## InBPSb (space group R3m)
PBEsol on HSE06 bands with spin–orbit coupling results
one-third of the trace of the electron mobility tensor at 300 K: 284.0 cm2/V·s
electron mobility perpendicular to the c axis at 300 K: 261.6 cm2/V·s
μ<sub>e</sub>,∥c (300 K): 328.7 cm2/V·s
mean mobility of electrons parallel to the strained plane at T = 300 K: 261.6 cm2/V·s
electron mobility μ<sub>e</sub> normal to the strain plane at 300 K: 328.7 cm2/V·s
hole mobility μ<sub>h</sub> at 300 K (averaged over directions): 901.6 cm2/V·s

## rock salt scandium arsenide (space group Fm-3m, No. 225)
PBE results
electronic density of states near the Fermi level (within about 0.2 eV): 0.135 states/eV per atom
Drude plasma energy ħω_p averaged over directions: 2.899 eV
ρ × λ (directional average): 41.46 10⁻¹⁶ Ω m²

## GaAl3N4 (space group I-42m), -4.5% biaxial strain in the (100) plane, other dimensions held
GLLB-SC results
remark: doubtful
CBM effective mass: 0.41 m₀

## NbWC (space group P4/nmm, No. 129)
PBEsol results
C33: 548.2 GPa
C44: 133.9 GPa
Drude plasma energy ħω_p averaged over directions: 6.376 eV
intraband plasma energy for polarisation parallel to the basal plane: 6.339 eV
c-axis Drude plasma frequency: 6.451 eV
ρ × λ (directional average): 8.334 10⁻¹⁶ Ω m²

## HfTaNbC3 (space group I4mm)
PBEsol results
electronic density of states near the Fermi level (within about 0.2 eV): 0.310 states/eV per atom
Hill shear modulus: 216.7 GPa
Young's modulus (Voigt–Reuss–Hill average): 526.1 GPa
C11: 576.0 GPa
C12: 225.8 GPa
C13: 116.4 GPa

## β1-trinickel silicide
PBEsol results
ΔH<sub>f</sub>: -0.53 eV atom⁻¹
lab value: formation enthalpy -35.5 kcal/mol (β', cubic)

## wurtzite GaN (space group P63mc), -2.25% biaxial strain in the (0001) plane, other dimensions held
AM05 results
elastic strain energy: 18.08 meV atom⁻¹
mean in-plane stress σ<sub>∥</sub> (positive = tensile): -11.65 GPa

## Ta2VB6 (space group R-3m)
PBE results
bulk elastic modulus: 295 GPa